DFT results

Q: What does LDA+SOC give for monoclinic ordered GaTe0.5Se0.5 (space group No. 8) (under +3% shear between [100] and [010])?
A: The DOS within ~0.2 eV of E_F is 0.024 states/eV per atom.

Q: What does rigid-ion Morse (force field) give for MgZn3O4 (space group P-43m) (-3% uniaxial strain along [001])?
A: The V/N is 12 A^3/atom.

Task: estimate the HSE06@PBE result for PbSb2O6-type CaO6Sb2 (space group No. 162) (uniaxially strained by +1.5% along [1-100]).
Answer: theoretical smallest valence-to-conduction band gap at the same k-point 4.791 eV

Task: estimate the r²SCAN result for ZrHfSi2 (space group P21/m) (on the lattice of ZrTiSi2).
Answer: theoretical band gap E_g 0.0 eV